First-principles data

Formula	Symmetry	Method	Remark	Energy of formation [eV per atom]	expt.
C$_{5}$H$_{5}$FIN	P2$_{1}$/m	rVV10	-	-0.30	-
La$_{6}$InSn$_{2}$	P$\bar{6}$2m	PET-OMat-S (machine-learned potential)	-	-0.53	-
Li$_{5}$AsO$_{5}$	C2/m	HSE	-	-1.90	-
ZrWSnS$_{6}$	P3m1	rev-vdW-DF2	-	-0.89	-
CdSiP2	I-42d	GGA-PBEsol	-	-0.21	formation enthalpy -108.8 kJ/mol
GaBiN	R$\bar{3}$m	SevenNet-0 (machine-learned potential)	doubtful: it includes the strain energy of another functional's geometry	-0.01	-
Sb$_{4}$Se$_{3}$	R$\bar{3}$m	rev-vdW-DF2	-	-0.19	-
MoFe2Pt	I-4m2	DFT-LDA	-	-0.14	-